Simulation summary

Cr3F8 [P2] by DFT-r2SCAN => cell volume per atom 13.4 Å^3/atom